Calculations on the (100) surface of NiCu2 in C2/m (3.8 Å film) with SevenNet-l3i5 (machine-learned potential) yield a surface energy per unit area of 1.71 J/m^2.
With PET-OMat-S (machine-learned potential), we obtain for the (10-10) surface of CoAl in R-3m (4.6 Å film) a surface energy per unit area of 1.57 J/m^2.
Calculations on the (001) surface of Ta2WSi6 in C222 (6.5 Å film) with GGA-PBE (remark: doubtful: it includes the strain energy of another functional's geometry) yield a surface energy per unit area of 2.20 J/m^2.
With GGA-PBEsol, we obtain for rock-salt HfN(001) surface in Fm-3m, cubic (4.5 Å film) (remark: doubtful: it includes the strain energy of another functional's geometry) a surface energy per unit area of 1.93 J/m^2.
With r²SCAN, we obtain for SrCaZn4P4(010) surface in C2/m, monoclinic (8.0 Å film) a surface energy per unit area of 0.79 J/m^2.
With SevenNet-0 (machine-learned potential), we obtain for the (11-20) surface of AgCuAl2 in P-6m2 (4.3 Å film) a surface energy per unit area of 0.98 J/m^2.
With PET-MAD-S 1.6 (machine-learned potential), we obtain for the (11-20) surface of MgZnO2 in P3m1 (9.8 Å film) a surface energy per unit area of 1.35 J/m^2.
Calculations on LiSc2Pt(110) surface in Fm-3m, cubic (6.9 Å film) with r²SCAN yield a surface energy per unit area of 1.36 J/m^2.
With PET-OMat-S (machine-learned potential), we obtain for the (11-20) surface of InGaAs2 in P3m1 (4.2 Å film) a surface energy per unit area of 0.35 J/m^2.
With DFT-LDA, we obtain for the (11-20) surface of Ga2AlAs3 in P3m1 (6.1 Å film) (remark: doubtful: it includes the strain energy of another functional's geometry) a surface energy per unit area of 0.89 J/m^2.
With PET-OMAD-S (machine-learned potential), we obtain for the (0001) surface of Nb3Te4 in P63/m (5.5 Å film) a surface energy per unit area of 0.84 J/m^2.
With PET-OMat-S (machine-learned potential), we obtain for ordered In0.5Ga0.5P(11-20) surface in P3m1, trigonal (8.1 Å film) a surface energy per unit area of 0.52 J/m^2.
With AM05, we obtain for CoNiSi2(001) surface in P21, monoclinic (4.4 Å film) (remark: doubtful: it includes the strain energy of another functional's geometry) a surface energy per unit area of 1.81 J/m^2.
With GGA-PBEsol, we obtain for GeSi2C2Sn(100) surface in I-4m2, tetragonal (6.9 Å film) a surface energy per unit area of 1.33 J/m^2.
With GGA-PBE, we obtain for α-Fe(110) surface (9.8 Å film) (remark: doubtful: it includes the strain energy of another functional's geometry) a surface energy per unit area of 2.54 J/m^2. Measurements on Fe (δ, Im-3m) find a mean surface energy of 2.08 J/m² (solid at melting point).
With revPBE, we obtain for the (001) surface of Au3Bi in Pmmn (12.3 Å film) (remark: doubtful: it includes the strain energy of another functional's geometry) a surface energy per unit area of 0.23 J/m^2.
Calculations on CdHgZnTe3(010) surface in Imm2, orthorhombic (4.5 Å film) with GGA-PBEsol yield a surface energy per unit area of 0.21 J/m^2.
With PET-OMat-S (machine-learned potential), we obtain for the (010) surface of Ag2Cd in Immm (8.3 Å film) a surface energy per unit area of 0.76 J/m^2.
Calculations on Mg3F2Br4(100) surface in I4/mmm, tetragonal (7.8 Å film) with GGA-PBE yield a surface energy per unit area of 0.07 J/m^2.
With r²SCAN, we obtain for ThCo2Si2(100) surface in I4/mmm, tetragonal (8.0 Å film) (remark: doubtful: it includes the strain energy of another functional's geometry) a surface energy per unit area of 1.93 J/m^2.
With GGA-PBEsol, we obtain for the (110) surface of CoNiCu in I4mm (3.5 Å film) a surface energy per unit area of 2.41 J/m^2.
With LDA+U, we obtain for Mg5ZnO6(100) surface in C2/m, monoclinic (6.3 Å film) (remark: doubtful: it includes the strain energy of another functional's geometry) a surface energy per unit area of 1.19 J/m^2.
With bond-order (force field), we obtain for the (010) surface of Cd5SeTe4 in R3m (9.3 Å film) a surface energy per unit area of 0.58 J/m^2.
With EAM (force field), we obtain for the (110) surface of Ti2TaAl3 in Pmmm (9.2 Å film) a surface energy per unit area of 1.10 J/m^2.